DFT results

We ran transition-state theory on r2SCAN+rVV10 on benzaldehyde adsorbed on amorphous SiO2 surface with an OH density of 4.1 nm⁻² (1.45 nm² cell) (remark: not checked against measurements; one patch of a glass that a learned potential made; the slab has a lower form) and found that its Arrhenius parameter Ea of molecular desorption at 250 °C is 1.23 eV, its log10 of the prefactor of molecular desorption in s⁻¹ at 250 °C is 18.5, its log10 k_des (k_des in s⁻¹) for desorption of the intact molecule at 150 °C is 3.9, its log10 k_des (k_des in s⁻¹) for desorption of the intact molecule at 250 °C is 6.7, its log10 k_des (k_des in s⁻¹) for desorption of the intact molecule at 350 °C is 8.6 and its log10 k_des (k_des in s⁻¹) for desorption of the intact molecule at 450 °C is 9.9.